Task: estimate the LDA result for trigonal ordered MoS₁.₅Se₀.₅ in P3m1, No. 156 (+1% [112̄0] uniaxial strain).
Answer: calculated smallest direct gap 1.361 eV

Task: estimate the r2SCAN result for hexagonal Ir₂Si in P6₃/mmc, No. 194.
Answer: volume per atom 13.7 Å³/atom

Q: What does LDA give for SiGe5N8 in Pm (+1.5% biaxial strain in the (001) plane)?
A: The electron effective mass m* is 0.30 m_0.

Task: estimate the PET-OMat-S (machine-learned potential) result for monoclinic HfVS₄ in Pc, No. 7.
Answer: bulk elastic modulus 89 GPa